Computed values

## BaAu2O4 in I41/a, +2.4% uniaxial strain along [001]
r²SCAN+D3(BJ)-ATM results
remark: without LO-TO splitting
ω_max(Γ): 608 1/cm

## tetragonal Nb-Pt-Al compound NbPtAl2 in P4/mmm, no. 123
DFT-r2SCAN results
remark: without LO-TO splitting
ω_max(Γ): 342 1/cm